DFT results

We ran LDA on r2SCAN+rVV10 geometries on a free-standing (101) film of 6 cation layers cut from rutile (P42/mnm) GeO2 (2×1 cell, with 6 H2O taken up on each face per 46 Å² cell) (remark: not checked against measurements) and found that its formation energy from bulk rutile (P42/mnm) and free H2O molecules at 0 K is -392.3 meV per cation.